First-principles data

With rev-vdW-DF2 with spin-orbit coupling, we obtain for 4 layers of GaS stacked AbbA BccB CbbC BaaB (anion sites in capitals) (sites lettered from the bottom, anions in capitals) (remark: not checked against measurements) a share of the conduction band minimum on layer 1 from the bottom of 22 %, a share of the conduction band minimum on layer 2 from the bottom of 32 %, a share of the conduction band minimum on layer 3 from the bottom of 29 % and a share of the conduction band minimum on layer 4 from the bottom of 17 %.